Crystal; Case; Theory; Remark; Lower bound on log10(r_uptake on Cu(111) / r_uptake on SiOCH) at 250 °C; log10(uptake rate on Cu(111) / uptake rate on SiOCH) at 250 °C, upper limit
bare Cu(111) versus methylated amorphous SiO2 (a model of SiOCH), with 2.8 Si-CH3 and 1.4 OH per nm²; "initial uptake of RuO4 after the inhibitor methanesulfonic acid (100 Pa; a full layer wherever it stays), precursor at 10 Pa"; transition-state theory on rev-vdW-DF2//r2SCAN+rVV10 (no better than guessing on published processes); "this method missed its lab check on sticking probabilities; first steps on ideal surfaces, not a film's selectivity; one patch of a glass that a learned potential made; the limits are for a further step that takes 1 s or no time; the slab may have a lower form; this approach missed its lab check on selectivity; uptake on Cu(111) is rough; uptake on SiOCH may be too low"; -0.6; 1.4